DFT results

Crystal & Space group & Theory & Net moment [μB per atom] \\
\hline
Cu6 O17 S6 Sr7 Ti6 & Immm, orthorhombic & r²SCAN+U & 0.00 \\
BaSnN2 & P4/nmm & hybrid DFT (HSE06) & 0.00 \\
Be2 Mg1 Te4 Zn1 & I$\bar{4}$, tetragonal & HSEsol & 0.00 \\
cobalt antimony sulfide & Pca2$_1$, orthorhombic & r²SCAN+rVV10 & 0.00 \\
H2 O2 S2 Zn3 & Fdd2, orthorhombic & r²SCAN+rVV10 & 0.00 \\
Al1 As2 Ca3 Li1 S2 & R3m, rhombohedral & r²SCAN+rVV10 & 0.00 \\
Ga1 Hf3 Pt3 Sn2 & Imm2, orthorhombic & DFT (r2SCAN) & 0.00 \\
O4 W1 Zr1 & P2$_1$/c, monoclinic & SCAN & 0.00 \\
GaO & R-3m & rev-vdW-DF2 & 0.00 \\
Zn3Ga2Al4Se12 & C2 & r²SCAN+rVV10 & 0.00 \\
Ca2 In1 Ir2 & Immm, orthorhombic & DFT (r2SCAN) & 0.00 \\
Cd2 Te4 Ti1 & I$\bar{4}$, tetragonal & r²SCAN+rVV10 & 0.00 \\
K5PS & P63/mmc & r²SCAN+rVV10 & 0.00 \\
Cd1 Hf1 Ni4 & F$\bar{4}$3m, cubic & DFT (r2SCAN) & 0.00 \\
Hf3Ti3Os8Sn2 & Pm-3m & r²SCAN+rVV10 & 0.00 \\
Mg4 Ni1 O5 & P2/m, monoclinic & r²SCAN+U & 0.00 \\